Calculations on the La_Ta defect in 2H-tantalum disulfide in P63/mmc, no. 194 (substituted fraction x = 1/8) with TM (remark: doubtful: the cells may differ in a second way, such as a distortion that only some of them made, so their differences needn't come from the stated change) yield a density of states within about 0.4 eV of the Fermi level of 0.521 states/eV per atom.
With DFT-r2SCAN, we obtain for Hf2Zr2GaSi in C2 a density of states within about 0.4 eV of the Fermi level of 0.736 states/eV per atom, a shear modulus (Hill average) of 81.85 GPa, a Young's modulus (Hill average) of 202.2 GPa, an energy of mixing from Zr4GaSi and Hf4GaSi in the I422 structure of 5.019 meV/atom, a Poisson's ratio (Hill average) of 0.235 and a longitudinal speed of sound in a polycrystal of 5.113 km/s.
Calculations on InCuAuPt in I-4m2, no. 119 with DFT-HSE06 yield a density of states within about 0.4 eV of the Fermi level of 0.244 states/eV per atom.
Calculations on the V_Al^{0} defect in Al3CuLa2 in P63/mmc, no. 194 (36-atom host supercell) with r²SCAN+SOC yield a density of states within about 0.4 eV of the Fermi level of 0.557 states/eV per atom.
With DFT-r2SCAN, we obtain for the Zn_Cu defect in CuSc2Si3 in Fmmm, no. 69 (substituted fraction x = 1/6) a density of states within about 0.4 eV of the Fermi level of 0.309 states/eV per atom.
With OFR2, we obtain for the Rh_i^{0} defect in Rh3RuCa2Si4 in P-4m2, no. 115 (30-atom host supercell) a density of states within about 0.4 eV of the Fermi level of 0.388 states/eV per atom.
With DFT-HSE06, we obtain for Cu2Ag7 in P-3m1, no. 164 a density of states within about 0.4 eV of the Fermi level of 0.226 states/eV per atom.
With DFT-PBEsol, we obtain for the V_Cu^{0} defect (site 2 of 3) in ZnCu4Ca2Ge3 in P-4m2, no. 115 (30-atom host supercell) a density of states within about 0.4 eV of the Fermi level of 0.421 states/eV per atom.
With optB88-vdW, we obtain for ZnAg2MgSr in C2, no. 5 a density of states within about 0.4 eV of the Fermi level of 0.484 states/eV per atom.
With r²SCAN+SOC, we obtain for the V_Ag^{0} defect in InAg2Au in I4/mmm, no. 139 (36-atom host supercell) a density of states within about 0.4 eV of the Fermi level of 0.291 states/eV per atom.
With DFT-r2SCAN, we obtain for the Zn_Cu defect in Al3Cu2 in P-3m1, no. 164 (substituted fraction x = 1/12) a density of states within about 0.4 eV of the Fermi level of 0.246 states/eV per atom.
Calculations on the V_Sc^{0} defect in BiZrSc in I4/mmm, no. 139 (30-atom host supercell) with DFT-PBEsol yield a density of states within about 0.4 eV of the Fermi level of 0.933 states/eV per atom.
With DFT-r2SCAN, we obtain for the Ru_Co defect (next to 4 Al, 4 Co and 4 Ta) in Al3Co3NbTa in P4mm, no. 99 (substituted fraction x = 1/12) a density of states within about 0.4 eV of the Fermi level of 0.593 states/eV per atom, a spin polarisation near the Fermi level of -5.79 %, a net spin moment of the cell of 12.62 μB and a largest spin moment on one atom of 1.509 μB.
With DFT-HSE06, we obtain for VTiSrO5 in C2/c, no. 15 a density of states within about 0.4 eV of the Fermi level of 0.000 states/eV per atom and a largest spin moment on one atom of 0.771 μB.
Calculations on In substituting for Sb in Ba6PtSb2 in P31m (1 in 6) with DFT-r2SCAN yield a density of states within about 0.4 eV of the Fermi level of 0.821 states/eV per atom.
With r²SCAN+SOC, we obtain for HfPo in P63/mmc, no. 194 a density of states within about 0.4 eV of the Fermi level of 0.387 states/eV per atom.
Calculations on the O_C defect (next to 4 Hf and 2 Zr) in ordered Hf0.4Zr0.6C in C2/m, no. 12 (substituted fraction x = 1/15) with v2-sregTM yield a density of states within about 0.4 eV of the Fermi level of 0.155 states/eV per atom.
With DFT-HSE06, we obtain for Pb substituting for Sn in Sc2Pt3Sn in P-3m1 (1 in 6) a density of states within about 0.4 eV of the Fermi level of 0.379 states/eV per atom.
With TASK, we obtain for the Cu_Ir defect (site 2 of 2) in Ir6MoV in P-6m2, no. 187 (Cu doping level: 16.7%) a density of states within about 0.4 eV of the Fermi level of 0.624 states/eV per atom.
Calculations on the V_Cu^{0} defect (site 2 of 5) in InCu10La in Pmmm, no. 47 (24-atom host supercell) with DFT-r2SCAN yield a density of states within about 0.4 eV of the Fermi level of 0.395 states/eV per atom.
Calculations on the Os_Fe defect in Fe4MnSc in F-43m, no. 216 (substituted fraction x = 1/16) with DFT-HSE06 (remark: doubtful: the cell isn't fully relaxed) yield a density of states within about 0.4 eV of the Fermi level of 0.618 states/eV per atom, a spin polarisation near the Fermi level of -50.38 %, a net spin moment of the cell of 55.86 μB and a largest spin moment on one atom of 4.220 μB.
Calculations on the Cd_Cr defect (4-fold site) in Cr23C6 in Fm-3m, no. 225 (substituted fraction x = 1/23) with DFT (LDA) yield a density of states within about 0.4 eV of the Fermi level of 0.897 states/eV per atom.
Calculations on Zr4CN3 in P-1, no. 2 with BEEF-vdW yield a density of states within about 0.4 eV of the Fermi level of 0.300 states/eV per atom.
With DFT-r2SCAN, we obtain for the V_Ga^{0} defect (site 6 of 6) in AlGa6AsSb6 in R3m, no. 160 (42-atom host supercell) a density of states within about 0.4 eV of the Fermi level of 0.182 states/eV per atom.
With DFT-r2SCAN, we obtain for Zn2Ga3Al6 in R-3m a density of states within about 0.4 eV of the Fermi level of 0.316 states/eV per atom.
With DFT-PBEsol, we obtain for Pd5Fe2 in C2/c, no. 15 a density of states within about 0.4 eV of the Fermi level of 0.841 states/eV per atom, a spin polarisation near the Fermi level of -55.15 %, a shear modulus (Hill average) of 61.97 GPa, a Young's modulus (Hill average) of 167.7 GPa, a largest spin moment on one atom of 3.187 μB and a Poisson's ratio (Hill average) of 0.353.
With mBEEF, we obtain for RuCoZr2Hf2Si4 in Cm, no. 8 a density of states within about 0.4 eV of the Fermi level of 0.534 states/eV per atom.
Calculations on As substituting for N (site 4 of 6) in NbW6CN6 in P3m1 (4.17% As) with DFT-r2SCAN (remark: doubtful: the cells may differ in a second way, such as a distortion that only some of them made, so their differences needn't come from the stated change) yield a density of states within about 0.4 eV of the Fermi level of 0.371 states/eV per atom.
With BEEF-vdW, we obtain for the Zr_W defect in Mo2WNb in F-43m, no. 216 (substituted fraction x = 1/8) a density of states within about 0.4 eV of the Fermi level of 0.556 states/eV per atom.
Calculations on Fe2Y3B2N3 in I4/mmm, no. 139 with DFT-r2SCAN yield a density of states within about 0.4 eV of the Fermi level of 0.255 states/eV per atom, a spin polarisation near the Fermi level of -3.07 % and a largest spin moment on one atom of 1.976 μB.
With rev-vdW-DF2, we obtain for the Al_Pd defect in Nb2PdS4Se2 in C2/m, no. 12 (substituted fraction x = 1/5) a density of states within about 0.4 eV of the Fermi level of 0.172 states/eV per atom.
With DFT-HSE06, we obtain for CoMnSb in Fm-3m, no. 225 a density of states within about 0.4 eV of the Fermi level of 0.325 states/eV per atom, a spin polarisation near the Fermi level of 14.53 % and a largest spin moment on one atom of 4.009 μB.